DFT (r2SCAN) run on Y₂ScRh₃Ni₃In₃ [Imm2, #44], +1% biaxial strain in the (010) plane, other dimensions held finished: theoretical band gap = 0.0 eV
DFT (r2SCAN) run on LaSrMg₄ [F4̄3m, #216] finished: average DOS within approximately ±0.2 eV of the Fermi level = 0.680 states/eV per atom, orientationally averaged unscreened plasma frequency = 2.992 eV, ρ × λ (directional average) = 23.37 10⁻¹⁶ Ω m²
hybrid DFT (HSE06) run on NaScOsH₆ [F4̄3m, #216] finished: C44 = 50.56 GPa, ν_VRH = 0.230, polycrystalline longitudinal elastic wave velocity v_l = 5.186 km/s, S-wave velocity of the polycrystalline material = 3.070 km/s, Debye temperature from elastic wave velocities = 494.9 K
hybrid DFT (HSE06) run on BaAg₂Pb₂ [I4/mmm, #139] finished: average DOS within approximately ±0.2 eV of the Fermi level = 0.344 states/eV per atom
DFT (r2SCAN) run on TaNbV10 [C2/m] finished: average bond length from Nb to its 8 closest atoms = 2.641 Å, average bond length from Ta to its 8 closest atoms = 2.660 Å
DFT (r2SCAN) run on Ag₂ScBO₄ [I4̄, #82] finished: a = 4.834 Å, unit-cell parameter c = 8.287 Å, mass per unit volume = 5.755 g/cm3, avg. NN distance r_NN = 1.768 Å
DFT (PBEsol) run on ZnSiAs₂ (zinc silicon arsenide) [R3m, #160], at 4.5 GPa (remark: without LO-TO splitting) finished: highest optical phonon frequency at Γ = 449 1/cm
DFT (r2SCAN) run on VP (vanadium phosphide) [P6̄m2, #187] finished: (ρλ)_c = 23.94 10⁻¹⁶ Ω m²
DFT (r2SCAN) run on Ba2IrAgC [P4/mmm] finished: (ρλ)_c = 9.438 10⁻¹⁶ Ω m²
hybrid DFT (HSE06) run on SnSTe [I212121] finished: minimum optical phonon frequency ω_min at the Γ point (imaginary modes negative) = 19.34 1/cm
DFT (PBEsol) run on BaSr₂S₃ [P3̄m1, #164] finished: highest phonon frequency at q = 0 for the cell used in the calculation = 254.9 1/cm
r2SCAN+D3(BJ) run on HfS₂ (hafnium disulfide) [Pa3̄, #205] finished: mass per unit volume = 6.584 g/cm3, avg. NN distance r_NN = 2.559 Å, a = 6.255 Å, closest interatomic contact involving hafnium = 2.559 Å [expt.: HfS2 (hexagonal, P-3m1): density = 6.03 g/cm³ (theoretical density)]
hybrid DFT (HSE06) run on BaScNi2Si2 [P4mm] finished: C33 = 33.72 GPa, C44 = 25.97 GPa, ν_VRH = 0.269, polycrystalline longitudinal elastic wave velocity v_l = 3.859 km/s, S-wave velocity of the polycrystalline material = 2.168 km/s, Debye temperature from elastic wave velocities = 264.1 K
r2SCAN+rVV10 run on CaTlSeBr [R3m, #160] finished: hole effective mass (harmonic mean over directions) = 0.544 m_e
PET-OMAD-S+D3(BJ) (machine-learned potential) run on NbSe₂Br₂ [C2/m, #12], on the lattice of NbSe2I2 (remark: doubtful: it relaxed to a cell whose proportions differ from the given one's by over 8%) finished: minimum optical phonon frequency ω_min at the Γ point (imaginary modes negative) = 48.53 1/cm
optB88-vdW run on Hf₂GeN [P6₃/mmc, #194] finished: formation energy from the elements = -1.3 eV atom⁻¹
PET-OMat-S (machine-learned potential) run on DyCuP₂ [I4̄m2, #119] finished: mean atomic volume = 18 A^3/atom
BLYP run on Ba₂GeSe₄ [Ama2, #40] finished: theoretical smallest valence-to-conduction band gap at the same k-point = 2.229 eV
DFT (r2SCAN) run on Cr3Si-type Nb₃Si, +3% biaxial strain in the (001) plane, other dimensions held finished: average DOS within approximately ±0.2 eV of the Fermi level = 1.261 states/eV per atom, strain energy E_s = 35.78 meV atom⁻¹, average of the two in-plane principal stresses (tension taken as positive) = 10.94 GPa
DFT (PBEsol) run on NaGeP [R3m] (remark: without LO-TO splitting) finished: highest optical phonon frequency at Γ = 364 1/cm
DFT (PBEsol) run on Ca₂CoPtN [P4/mmm, #123] finished: bulk modulus B_0 = 98 GPa
hybrid DFT (HSE06) run on Mg2CdHgZn2Te6 [P2], +2.4% biaxial strain in the (001) plane, other dimensions held finished: avg. NN distance r_NN = 2.805 Å, minimum first-shell coordination distance d_min of Mg = 2.847 Å, first-shell Mg bond distance (max.) = 2.906 Å
SCAN+rVV10 run on Hf₂PtNiGe₂ [R3m, #160] finished: formation energy from the elements = -1.1 eV atom⁻¹
r2SCAN+D3(BJ) run on ZnSiO₃ (zinc metasilicate) [Ibam, #72] finished: average electronic part of the relative permittivity = 2.567, polarization-averaged long-wavelength refractive index = 1.602 [expt.: ZnSiO3 (amorphous): refractive index = 1.65 (at 589 nm)]